We ran HSE06-D3(BJ)//r2SCAN+rVV10 on the reaction O-Al(OH)(OiPr)* + H2O → O-Al(OH)2* + iPrOH (co-reactant's ligand exchange; following O-H* + AlMe2(OiPr) → O-AlMe(OiPr)* + CH4 and then O-AlMe(OiPr)* + H2O → O-Al(OH)(OiPr)* + CH4; the grafted Al is bonded to one O and one OH of the surface) on (101)-oriented alpha-cristobalite SiO2 with a silanol number of 4.9 OH/nm2 (all single silanols) (lateral cell size 1.63 nm²) (remark: not checked against measurements) and found that its E(pre-reaction complex) − E(surface) − E(gas-phase reactant) is -0.97 eV, its reaction energy from separated reactants to separated products is 0.18 eV, its reaction energy from isolated reactants to adsorbed products (before desorption) is -0.76 eV and its energy cost of releasing the product molecule from the surface into the gas phase is 0.95 eV.

When the etch step (*Si)(*SiH)2Si(OCH3) + H2O(g) → (*Si)(*SiH)Si(OCH3)(OH) + *SiH2 (H2O breaking the Si-Si chain bond) on Si(110) surface with each topmost Si atom bonded to one H atom (1.25 nm² slab model) is calculated with HSE06-D3(BJ)//r2SCAN+rVV10 with a ωB97M-V cluster correction (remark: not checked against measurements), the E_ads = E(surface + reactant) − E(surface) − E(reactant) is -0.18 eV and the E_rxn (product minus isolated reactants) is 0.24 eV.